Simulation summary

According to HSE, CaFeOS [P21] has a shortest Ca nearest-neighbour distance of 2.308 Å and a maximum first-shell Ca–neighbour separation r$_{max}$ of 2.309 Å.

According to HSE06+D3, CaClI [C2/m, monoclinic] has a shortest Ca nearest-neighbour distance of 2.747 Å and a maximum first-shell Ca–neighbour separation r$_{max}$ of 2.755 Å.

At the r²SCAN level, Ca$_2$Mg$_3$Pd$_2$ [C2/m, monoclinic] shows a shortest Ca nearest-neighbour distance of 3.023 Å and a maximum first-shell Ca–neighbour separation r$_{max}$ of 3.785 Å.